## WTe2, neutral W-on-Te antisite in a sheet, 36-atom cell
DFT-PBE results
net spin magnetization integrated over the cell: 2 μ_B
largest on-site spin moment: 0.882 μ_B

## hexagonal Cd$_2$Mn$_3$O$_8$ (P6$_3$mc, hexagonal), F-for-O substitution (F$_\text{O}$) (next to 3 Mn), 1 in 16
PBEsol+U results
net spin magnetization integrated over the cell: 19 μ_B
largest on-site spin moment: 3.853 μ_B